Calculated properties

DFT (r2SCAN) gives CoCu₈Ga₇O₁₆ (space group P1) (remark: the magnetic order is undecided) a largest local moment of 2.44 μ_B, a saturation magnetisation μ_0M_s of 0.12 T and an energy advantage of parallel spin alignment over the best alternative arrangement of 1 meV per magnetic atom.

DFT (r2SCAN) gives Ca₂Co₁₂P₇ (space group P6̄) a mass density of 6.72 g/cm³, an energy relative to competing phases of -26 meV/atom, a cohesive energy (E_coh) of 4.64 eV atom⁻¹ and a Fermi-level density of states of 0.23 per eV per atom.

r²SCAN+rVV10 gives B₃Ca₄DyO₁₀ (space group Cm) a cell volume per atom of 12.2 Å3/atom.

DFT (r2SCAN) predicts that a V_{N}⁰ center in Hf₃MgN₄ (space group C2/m) has a change in net spin moment caused by a single vacancy of 0.00 μ_B.

DFT (r2SCAN) predicts that an Al₄Co₃(011̄2) slab (space group R3̄m) has a work function φ of 4.53 eV.

DFT (r2SCAN) predicts that Hf₇Pd₁₆RuSn₈ (space group Fm3̄m) has a largest local moment of 1.82 μ_B, a saturation magnetisation μ_0M_s of 0.04 T, an absolute DOS spin polarization at EF of 29 % and an energy advantage of parallel spin alignment over the best alternative arrangement of 79 meV per magnetic atom.

DFT (r2SCAN) predicts that La₆Si₂Zn (space group Immm) has a net magnetic moment μ of 0.00 μ_B/atom.

hybrid DFT (HSE06) predicts that K2Cd3SnP4 (space group Cm) has a calculated direct gap Eg^dir of 0.17 eV, a calculated E_gap with SO coupling of 0.17 eV, a mass density of 4.17 g/cm³ and an energy relative to competing phases of -6 meV/atom.

r²SCAN+rVV10 predicts that Cl₂HLa (space group P6₃/mmc) has a formation enthalpy of -2.17 eV atom⁻¹.

DFT (r2SCAN) predicts that MnCuAl2 (space group I4/mmm) has a formation enthalpy of -0.22 eV atom⁻¹.

DFT (r2SCAN) predicts that AuHg₃K (space group Cmcm) has a G-modulus of 5 GPa and an E-modulus of 15 GPa.

hybrid DFT (HSE06) gives La₅O₃₆Rb₁₈Sb₁₂Ti (space group C2/m) (remark: the magnetic order is undecided) a largest local moment of 0.73 μ_B and a saturation magnetisation μ_0M_s of 0.01 T.

DFT (r2SCAN) gives a LaMn₂P₂(103) slab (space group I4/mmm) a surface energy γ of 0.86 J m⁻².

DFT (r2SCAN) predicts that O₅SiW (space group C2/c) has a mass density of 5.51 g/cm³, an energy relative to competing phases of 62 meV/atom and a cohesive energy (E_coh) of 6.39 eV atom⁻¹.

DFT (r2SCAN) predicts that Zr4ON (space group I41md) has a net magnetic moment μ of 0.00 μ_B/atom.

DD-RSH-CAM with spin-orbit coupling predicts that cubic pyrochlore scandium pyrogermanate has a calculated minimum direct energy gap less the fundamental gap with the dielectric-dependent range-separated hybrid DD-RSH-CAM of 0.12 eV.

r²SCAN+rVV10 gives orthorhombic strontium zirconate (space group Pnma) a formation enthalpy of -3.66 eV atom⁻¹. In the lab, SrZrO3 (Pnma) shows a formation enthalpy of -1767.3 kJ/mol (298 K).

r²SCAN+rVV10 predicts that a BeCd₃Te₄(102) slab (space group I4̄2m) has a surface energy γ of 0.40 J m⁻².

DFT (r2SCAN) gives Ag₂₆F₂₇Hg (space group Fm3̄m) a net magnetic moment μ of 0.00 μ_B/atom.

r²SCAN+rVV10 gives AsCsEuSe₃ (space group P2₁/c) (remark: the magnetic order is undecided) a largest local moment of 6.82 μ_B, a saturation magnetisation μ_0M_s of 0.44 T and an energy advantage of parallel spin alignment over the best alternative arrangement of 0.0 meV per magnetic atom.

r²SCAN+rVV10 predicts that Sn₄Ti₆Zr (space group P6₃/mmc) has a formation enthalpy of -0.42 eV atom⁻¹.

r²SCAN+rVV10 gives CuSn₃Zr₅ (space group P6₃/mcm) a G-modulus of 73 GPa and an E-modulus of 182 GPa.

r²SCANh gives ordered CuIn₀.₅Ga₀.₀₆₂₅Al₀.₄₃₇₅SeS (space group P1) a mass density of 4.83 g/cm³ and an energy relative to competing phases of 38 meV/atom.

HSE06 with spin-orbit coupling where it matters gives beta-zinc diphosphide (carriers: electrons) an effective mass of electrons of 0.39 mₑ.